Formula & Theory & Remark & Result \\
\hline
cubic CuI(110)/InP(110) stack & r2SCAN+rVV10 with dielectric-dependent hybrid r2SCAN band edges & not checked against measurements & valence offset (film less substrate) 0.04 eV; conduction offset (film less substrate) 1.44 eV \\
RuP2(101)/LaCuO2(01-12) stack & r2SCAN+rVV10 with HSE06 band edges & - & valence offset (film less substrate) 1.77 eV; conduction offset (film less substrate) -1.00 eV \\
BeTe(110)/GaAs(110) stack & DFT-HSE06 & - & valence offset (film less substrate) -0.20 eV \\
F-43m CuBr(100) on F-43m GaP(100), fit 2 & r2SCAN+rVV10 with HSE06 band edges & not checked against measurements & valence offset (film less substrate) 0.30 eV; conduction offset (film less substrate) 0.28 eV \\
F-43m ZnSe(110) on F-43m InP(110) & r2SCAN+rVV10 with HSE06 band edges & - & valence offset (film less substrate) -0.44 eV \\
P42/mnm MgF2(100) on F-43m GaAs(100) & r2SCAN+rVV10 with HSE06 band edges & - & valence offset (film less substrate) -7.11 eV; conduction offset (film less substrate) 1.21 eV \\
KAs(001)/ScVO4(100) stack & r2SCAN+rVV10 with HSE06 band edges & - & valence offset (film less substrate) 3.71 eV; conduction offset (film less substrate) 0.92 eV \\
tetragonal BaTiO3(210)/BeO(10-10) stack & r2SCAN+rVV10 with HSE06 band edges & - & valence offset (film less substrate) 1.46 eV; conduction offset (film less substrate) -4.85 eV \\